r2SCAN meta-GGA predicts that α-quartz-type gallium arsenate (at 600 K) has a frequency below which heat is carried in 100 nm grains (50%) of 53 cm-1 and a frequency below which heat is carried in 100 nm grains (90%) of 145 cm-1. r2SCAN+rVV10 gives hexagonal LiBrO4·3H2O (space group P63mc) a mean phonon frequency (Li) of 360 cm-1, a mean phonon frequency (H) of 1682 cm-1, a mean phonon frequency (Br) of 328 cm-1 and a mean phonon frequency (O) of 404 cm-1. HSE06 + spin-orbit coupling predicts that electrons in monoclinic AgBiSnS3 (space group P21/m) has a Seebeck coefficient at 600 K (doping 1e+18 per cm³) of -645 μV/K, a Seebeck coefficient at 600 K (doping 1e+19 per cm³) of -448 μV/K, a Seebeck coefficient at 600 K (doping 1e+20 per cm³) of -257 μV/K and a Seebeck coefficient at 600 K (doping 1e+21 per cm³) of -103 μV/K. r2SCAN meta-GGA gives triclinic AgPtF6 (space group P-1) a mean phonon frequency (Ag) of 133 cm-1, a mean phonon frequency (Pt) of 191 cm-1 and a mean phonon frequency (F) of 318 cm-1.